Simulation summary

Crystal, Symmetry, Theory, Distance to the next valence band [eV]
B₂HfO₆Tl₂, No. 166, r2SCAN+rVV10, 0.30
H₂I₃Rb₃, No. 2, r2SCAN+rVV10, 0.03
Nd(HCO₂)₃, No. 160, DFT-r2SCAN, 0.00
Ba₃InLaO₁₂W₂, No. 160, DFT-r2SCAN, 0.00
AgFrH₂, No. 227, DFT-r2SCAN, 0.00
IK₂N₃, No. 127, DFT-r2SCAN, 0.00
Tl3PbBr5, P212121, r2SCAN+rVV10, 0.00
HNaO₇P₂Zn, No. 2, DFT-r2SCAN, 0.00
ordered Ge₀.₄₃₇₅Si₀.₅₆₂₅, No. 6, DFT-r2SCAN, 0.00
AuBaBiSe₃, No. 11, r2SCAN+rVV10, 0.49
Cu₃NbSe₃Te, No. 160, DFT-r2SCAN, 0.00
Ba₂Bi₃Ca₂, No. 12, r2SCAN+rVV10, 0.15
Ag₂Cl₆LaNa, No. 148, r2SCAN+rVV10, 0.00
Ca₂Se₄Zr, No. 55, r2SCAN+rVV10, 0.19
KLiYF5, P21/c, DFT-r2SCAN, 0.00
TlYMo2O8, P-3m1, DFT-r2SCAN, 0.19
Br₆CsLaTl₂, No. 146, r2SCAN+rVV10, 0.50
Ag₃ClS₃Te, No. 160, r2SCAN+rVV10, 0.43
BrF₃RbSb, No. 2, DFT-r2SCAN, 0.11
Y3SbO3, C2/m, DFT-r2SCAN, 0.05
(NH4)2SeBr6, Fm-3m, r2SCAN+rVV10, 0.00
C17H11NO, Pc, r2SCAN+rVV10, 0.00
LaSm₂Te₆Tl₃, No. 12, r2SCAN+rVV10, 0.88
m-LaO₄V, -, DFT-r2SCAN, 0.05
Ca2Bi, I4/mmm, r2SCAN+rVV10, 1.52
Bi3TaO7, P-1, DFT-r2SCAN, 0.30
Ba3Sn4P6, P21/m, r2SCAN+rVV10, 0.05
monoclinic F₆Na₃Sc, -, DFT-r2SCAN, 0.00
C₈H₈Br₂O₂, No. 14, r2SCAN+rVV10, 0.00
AgCuLi₂S₂, No. 72, DFT-r2SCAN, 0.28
Na2LiB5P2O14, P21/m, DFT-r2SCAN, 0.00
K6PbO5, I4mm, DFT-r2SCAN, 0.03